First-principles data

When the (010) surface of LaTaO4 (C2/c) (atoms: as cut, against: InP) is calculated with r2SCAN, the semilocal ionisation potential IP = E<sub>vac</sub> − E<sub>V</sub> is 7.27 eV, the semi-local DFT electron affinity (EA) is 2.67 eV, the conduction-band discontinuity ΔE<sub>C</sub> with respect to InP (no hybrid-functional correction) is 1.66 eV, the hole barrier ΔE<sub>v</sub> from InP with a semi-local functional is 1.91 eV and the lowest charge injection barrier from InP with no hybrid-functional correction is 1.66 eV.
We ran r²SCAN+rVV10 on the (001) surface of GeSbO3(AsO4) (P21) and found that its semilocal ionisation potential IP = E<sub>vac</sub> − E<sub>V</sub> is 10.20 eV and its semi-local DFT electron affinity (EA) is 7.20 eV.
We ran r²SCAN+rVV10 on the (010) surface of Ra2PO2N2H (Pnma) and found that its semilocal ionisation potential IP = E<sub>vac</sub> − E<sub>V</sub> is 3.99 eV and its semi-local DFT electron affinity (EA) is 0.40 eV.
We ran r²SCAN+rVV10 on LiMnO<sub>4</sub> (001) (C2/m) and found that its semilocal ionisation potential IP = E<sub>vac</sub> − E<sub>V</sub> is 8.77 eV and its semi-local DFT electron affinity (EA) is 7.06 eV.
When K<sub>2</sub>AgNbS<sub>4</sub> (001) (Fddd) (against: InP) is calculated with r²SCAN+rVV10 (remark: about 0.7 eV less on a face of like energy), the semilocal ionisation potential IP = E<sub>vac</sub> − E<sub>V</sub> is 5.14 eV and the semi-local DFT electron affinity (EA) is 2.74 eV.
When BiHf<sub>7</sub>Si<sub>7</sub>BO<sub>32</sub> (110) (P-42m) is calculated with r²SCAN+rVV10, the semilocal ionisation potential IP = E<sub>vac</sub> − E<sub>V</sub> is 8.03 eV and the semi-local DFT electron affinity (EA) is 6.31 eV.
We ran r²SCAN+rVV10 on the (001) surface of WMoO6 (P21/m) and found that its semilocal ionisation potential IP = E<sub>vac</sub> − E<sub>V</sub> is 8.77 eV and its semi-local DFT electron affinity (EA) is 6.96 eV.
We ran r²SCAN+rVV10 on BiTiSbO<sub>6</sub> (0001) (P312) (against: CdTe) and found that its semilocal ionisation potential IP = E<sub>vac</sub> − E<sub>V</sub> is 5.20 eV and its semi-local DFT electron affinity (EA) is 3.05 eV.
When GaCl<sub>2</sub>F (0001) (P6<sub>3</sub>/m) (against: GaAs) is calculated with r²SCAN+rVV10, the semilocal ionisation potential IP = E<sub>vac</sub> − E<sub>V</sub> is 8.48 eV and the semi-local DFT electron affinity (EA) is 4.10 eV.
When the (010) surface of LiZn6IO4F12 (Pmmm) is calculated with r²SCAN+rVV10 (remark: from the mean of two faces 0.8 eV apart), the semilocal ionisation potential IP = E<sub>vac</sub> − E<sub>V</sub> is 8.54 eV and the semi-local DFT electron affinity (EA) is 6.87 eV.
We ran r²SCAN+rVV10 on MgNiAl<sub>6</sub>V<sub>6</sub>O<sub>24</sub>(AsO<sub>4</sub>)<sub>2</sub> (0001) (R3) and found that its semilocal ionisation potential IP = E<sub>vac</sub> − E<sub>V</sub> is 9.26 eV and its semi-local DFT electron affinity (EA) is 8.30 eV.
We ran r²SCAN+rVV10 on Li<sub>3</sub>SbAs<sub>2</sub>O<sub>9</sub> (11-20) (P-3) and found that its semilocal ionisation potential IP = E<sub>vac</sub> − E<sub>V</sub> is 8.29 eV and its semi-local DFT electron affinity (EA) is 4.31 eV.
We ran r²SCAN+rVV10 on MgGa<sub>3</sub>OS<sub>4</sub>Cl (0001) (P-3m1) (remark: about 3.6 eV less on a face of like energy) and found that its semilocal ionisation potential IP = E<sub>vac</sub> − E<sub>V</sub> is 8.63 eV and its semi-local DFT electron affinity (EA) is 6.96 eV.
We ran r²SCAN+rVV10 on CsLiWS<sub>4</sub> (100) (I-4) (against: water) and found that its semilocal ionisation potential IP = E<sub>vac</sub> − E<sub>V</sub> is 6.40 eV and its semi-local DFT electron affinity (EA) is 4.20 eV.
We ran r2SCAN on the (10-14) surface of KDyO2 (R-3m) (remark: 4f levels left out) and found that its semilocal ionisation potential IP = E<sub>vac</sub> − E<sub>V</sub> is 4.35 eV and its semi-local DFT electron affinity (EA) is -0.14 eV.
We ran r²SCAN+rVV10 on Ti<sub>2</sub>Fe<sub>3</sub>Si (010) (Immm) and found that its semilocal ionisation potential IP = E<sub>vac</sub> − E<sub>V</sub> is 4.28 eV and its semi-local DFT electron affinity (EA) is 3.90 eV.
When Ra<sub>2</sub>Ba<sub>2</sub>O(O<sub>2</sub>)<sub>3</sub> (401) (Pmma) is calculated with r²SCAN+rVV10 (remark: the crystal distorts in a learned potential), the semilocal ionisation potential IP = E<sub>vac</sub> − E<sub>V</sub> is 3.68 eV and the semi-local DFT electron affinity (EA) is 0.73 eV.
We ran r²SCAN+rVV10 on LiCuSiS<sub>3</sub> (100) (P2<sub>1</sub>) (against: water) and found that its semilocal ionisation potential IP = E<sub>vac</sub> − E<sub>V</sub> is 5.12 eV and its semi-local DFT electron affinity (EA) is 2.95 eV.
We ran r²SCAN+rVV10 on Mn<sub>3</sub>PtO<sub>4</sub>(OH)<sub>8</sub> (001) (P-1) (remark: the crystal distorts in a learned potential) and found that its semilocal ionisation potential IP = E<sub>vac</sub> − E<sub>V</sub> is 6.04 eV and its semi-local DFT electron affinity (EA) is 4.91 eV.
We ran r²SCAN+rVV10 on AgCl (001) (P6<sub>3</sub>/mmc) (remark: about 0.9 eV more on a face of like energy) and found that its semilocal ionisation potential IP = E<sub>vac</sub> − E<sub>V</sub> is 6.15 eV and its semi-local DFT electron affinity (EA) is 4.47 eV. When AgCl (Fm-3m) is measured, the ionisation energy is 7.55 eV (UPS) and the electron affinity is 3 eV.
When RbBa<sub>2</sub>PCl<sub>2</sub> (0001) (P-3m1) is calculated with r²SCAN+rVV10, the semilocal ionisation potential IP = E<sub>vac</sub> − E<sub>V</sub> is 0.79 eV and the semi-local DFT electron affinity (EA) is -0.81 eV.
When PbSn<sub>3</sub>O<sub>8</sub> (010) (Cmmm) is calculated with r²SCAN+rVV10, the semilocal ionisation potential IP = E<sub>vac</sub> − E<sub>V</sub> is 7.99 eV and the semi-local DFT electron affinity (EA) is 7.07 eV.
When YRhO<sub>3</sub> (100) (Pnma) is calculated with r²SCAN+rVV10 (remark: about 1.1 eV less on a face of like energy), the semilocal ionisation potential IP = E<sub>vac</sub> − E<sub>V</sub> is 4.91 eV and the semi-local DFT electron affinity (EA) is 3.71 eV.
We ran r²SCAN+rVV10 on La<sub>2</sub>GaN<sub>3</sub> (001) (C2/c) and found that its semilocal ionisation potential IP = E<sub>vac</sub> − E<sub>V</sub> is 4.26 eV and its semi-local DFT electron affinity (EA) is 2.20 eV.
We ran r²SCAN+rVV10 on Li<sub>2</sub>CO<sub>3</sub>·H<sub>2</sub>O (100) (P2<sub>1</sub>/c) and found that its semilocal ionisation potential IP = E<sub>vac</sub> − E<sub>V</sub> is 4.05 eV and its semi-local DFT electron affinity (EA) is -2.04 eV.
When Ca<sub>3</sub>OBr<sub>6</sub> (0001) (P-3) is calculated with r²SCAN+rVV10, the semilocal ionisation potential IP = E<sub>vac</sub> − E<sub>V</sub> is 7.92 eV and the semi-local DFT electron affinity (EA) is 4.44 eV.
We ran r²SCAN+rVV10 on MnO<sub>2</sub> (301) (Pnma) and found that its semilocal ionisation potential IP = E<sub>vac</sub> − E<sub>V</sub> is 7.46 eV and its semi-local DFT electron affinity (EA) is 6.66 eV. When MnO2 (β, P42/mnm) is measured, the electron affinity is 5.29 eV (pyrolytic, high vacuum after heat treatment).
When Na<sub>6</sub>Nb<sub>5</sub>SbF<sub>36</sub> (001) (P1) is calculated with r²SCAN+rVV10 (remark: from the mean of two unlike faces), the semilocal ionisation potential IP = E<sub>vac</sub> − E<sub>V</sub> is 10.98 eV and the semi-local DFT electron affinity (EA) is 4.95 eV.
We ran r²SCAN+rVV10 on Li<sub>6</sub>PbZnF<sub>12</sub> (01-12) (R-3) (atoms: as cut) and found that its semilocal ionisation potential IP = E<sub>vac</sub> − E<sub>V</sub> is 7.50 eV and its semi-local DFT electron affinity (EA) is 4.78 eV.
We ran r²SCAN+rVV10 on the (100) surface of Ba2(PO4)I (P21/c) and found that its semilocal ionisation potential IP = E<sub>vac</sub> − E<sub>V</sub> is 7.44 eV and its semi-local DFT electron affinity (EA) is 2.50 eV.
We ran r²SCAN+rVV10 on Cs<sub>2</sub>SiAs<sub>2</sub> (001) (Ibam) (atoms: as cut) and found that its semilocal ionisation potential IP = E<sub>vac</sub> − E<sub>V</sub> is 3.78 eV and its semi-local DFT electron affinity (EA) is 2.40 eV.
When CdPtW<sub>3</sub>Se<sub>12</sub> (0001) (P312) is calculated with r²SCAN+rVV10 (remark: the crystal distorts in a learned potential), the semilocal ionisation potential IP = E<sub>vac</sub> − E<sub>V</sub> is 5.52 eV and the semi-local DFT electron affinity (EA) is 4.93 eV.